crystal; space group; theory; average volume per atom [A^3/atom]
Mg6AgGa; I4/mmm; OFR2; 19.9